We ran HSE06 on the (110) thortveitite-type Sc2Si2O7 surface (15.2 Å thick layer) and found that its ionisation energy is 8.38 eV. When the (001) epsilon-Ti2N surface (P42/mnm, #136) (4.5 Å thick layer) is calculated with r²SCAN+rVV10 (remark: doubtful: it includes the strain energy of another functional's geometry), the surface energy γ is 3.09 J/m^2. When ordered Sn0.75Ge0.25I2 (R-3m, #166) is calculated with LDA, the formation energy per atom is -0.80 eV atom⁻¹. We ran HSE06@PBE on the (110) ordered Sn0.25Si0.25Ge0.5 surface (I-42d, #122) (slab thickness 6.3 Å, H-passivated) and found that its ionisation energy is 4.99 eV. We ran r2SCAN on the (110) IrMn2Ge surface (F-43m, #216) (6.2 Å thick layer) and found that its electronic DOS in a window of about ±0.2 eV centered on the Fermi energy is 0.438 states/eV per atom, its spin polarization near the Fermi level is 17.58 % and its max. atomic spin moment m_s is 3.898 μ_B. When Zn on the Al site (Zn(Al)) (next to 9 Al and 3 Mo) in Al5Mo (P-1, #2) (on 1 of 30 sublattice sites) is calculated with r2SCAN, the substitution energy E_sub is 0.23 eV. We ran r²SCAN+D4 on the (100) ZnCd2S2Se surface (I-4m2, #119) (4.1 Å thick layer) and found that its E_vac − E_CBM is 3.53 eV. We ran LDA on a neutral P vacancy in In2PAs (P-4m2) (32-atom cell) and found that its avg. 1NN radial relaxation around the defect (+ outward, − inward) is -0.284 Å and its largest atomic shift in the host crystal is 0.305 Å. We ran PBEsol on the (100) NaGeNO surface (Pca21, #29) (8.4 Å thick layer) and found that its ionisation energy is 5.53 eV. When the (110) surface of L10 PdNi (P4/mmm) (11.3 Å film) is calculated with r²SCAN+rVV10 (remark: doubtful: it includes the strain energy of another functional's geometry), the surface energy γ is 2.25 J/m^2. When a nanosheet of Sn2ZrS6 (C2/m, #12) (1L) is calculated with LDA, the calculated band gap is 0.85 eV. We ran MACE-MPA-0 (machine-learned potential) on the (010) W4Nb surface (Fmmm, #69) (4.5 Å thick layer) and found that its surface energy γ is 2.92 J/m^2. When Zn on the Ge site (Zn(Ge)) (next to 1 Ge, 4 Si and 5 W) in MoW3Ge3Si5 (Cm, #8) (Zn doping level: 11.1%) is calculated with PBE, the electronic DOS in a window of about ±0.4 eV centered on the Fermi energy is 0.230 states/eV per atom. We ran r²SCAN+rVV10 on MoTaS2Se2 (P3m1, #156) (remark: doubtful) and found that its electronic DOS in a window of about ±0.4 eV centered on the Fermi energy is 0.338 states/eV per atom. We ran LDA on NbTaSc2O8 (Cm, #8) and found that its cell volume per atom is 13.3 Å³ per atom. We ran PET-OMAD-S (machine-learned potential) on the (10-10) LiYSi surface (P-62m, #189) (18.0 Å thick layer) and found that its surface energy γ is 1.38 J/m^2. When a neutral Cu interstitial (Cu(i)) in Se (P3121, #152) (27-atom simulation cell) is calculated with PBE+D3(BJ), the calculated largest energy gap near the Fermi level is 0.274 eV and the calculated E_gap (HOMO-LUMO) is 0.000 eV. Measurements on undoped Se (P3121) find a band gap of 1.74 eV. When a neutral Na-on-Ta antisite defect (Na(Ta)) in NbTaNa2O6 (R-3, #148) (40-atom supercell, referenced to the pure elements) is calculated with PBE (remark: doubtful: it includes the strain energy of another functional's geometry), the defect formation energy is 14.04 eV. When the neutral Ba self-interstitial (Ba(i)) in benitoite (TiBaSi3O9) (28-atom simulation cell) is calculated with WC (remark: doubtful), the total spin magnetic moment of the cell is 2 μ_B and the max. atomic spin moment m_s is 0.909 μ_B. When a sheet of InSb3Te6 (Pm) (1 layer) is calculated with PBE+D3(BJ) (remark: doubtful), the E_vac − E_CBM is 4.60 eV. We ran PBE on the (11-20) ZnK4P2 surface (R-3m, #166) (14.2 Å thick layer) and found that its ionisation energy is 2.77 eV. When a thin film exposing the (101) face of TlNi2S2 (~7 Å thick, outermost S replaced by Se) is calculated with PBEsol, the electronic DOS in a window of about ±0.2 eV centered on the Fermi energy is 0.990 states/eV per atom. When the (110) FeMn surface (P4/mmm, #123) (5.1 Å thick layer) is calculated with LDA (remark: doubtful), the electronic DOS in a window of about ±0.2 eV centered on the Fermi energy is 2.308 states/eV per atom. We ran PBE on the (11-20) AlNiMn surface (P63/mmc, #194) (8.3 Å thick layer) and found that its mean nearest-neighbor separation is 2.446 Å, its film thickness (nucleus to nucleus) is 6.472 Å and its shortest interatomic distance is 2.352 Å. We ran MACE-MPA-0 (machine-learned potential) on Zr2SrBaO6 (Fm-3m, #225) and found that its modulus of rigidity (Hill average) is 86.69 GPa, its E_VRH is 218.8 GPa, its Γ-point frequency of the computational cell's topmost phonon branch is 779.7 cm⁻¹, its ν_VRH is 0.262, its longitudinal wave speed c_L in a polycrystal is 6.968 km/s and its v_t (polycrystal) is 3.958 km/s. We ran LDA (VWN) on a sheet of La2TeI2 (R-3m) (1 layer) and found that its electronic DOS in a window of about ±0.2 eV centered on the Fermi energy is 0.515 states/eV per atom. We ran PBE on Cd on the In site (Cd(In)) (site 2 of 2) in ordered In2S2.5Se0.5 (C2, #5) (on 1 of 16 sublattice sites) (remark: doubtful) and found that its total spin magnetic moment of the cell is 0.000 μ_B and its max. atomic spin moment m_s is 0.000 μ_B. We ran r²SCAN+rVV10 on a neutral missing Pt atom (v(Pt)) (next to 1 S and 5 Se) in Pt3S2Se4 (C2/m, #12) (27-atom simulation cell) (remark: doubtful: the cell, or its vacuum, may be too small for this result) and found that its electronic DOS in a window of about ±0.4 eV centered on the Fermi energy is 0.168 states/eV per atom. When a sheet of Ge2Al2Se5 (P-3m1) (2 layers) is calculated with rVV10, the E_vac − E_CBM is 5.30 eV. When a nanosheet of AgP2BiSe6 (R-3, #148) (1L) is calculated with PBE+D3(BJ) (remark: doubtful), the ionisation energy is 5.64 eV. We ran PBE+D3(BJ) on a nanosheet of ordered Sb2S1.5Te1.5 (Cm, #8) (1L) (remark: doubtful) and found that its ionisation energy is 5.78 eV. When P on the N site (P(N)) in CuAu-ordered Ga0.5Al0.5N (on 1 of 16 sublattice sites) is calculated with MACE-MPA-0 (machine-learned potential), the substitution energy E_sub is 2.84 eV.